With DFT (r2SCAN), we obtain for Te substituting for Se (site 1 of 3) in TaW3S2Se6 (space group Pmm2) (1 in 12) a DOS within ~0.4 eV of E_F of 0.321 states/eV per atom. With DFT (r2SCAN), we obtain for the (001) ordered CaSe0.8Te0.2 surface (space group #87) (9.0 Å thick film) an ionisation energy of 4.9 eV.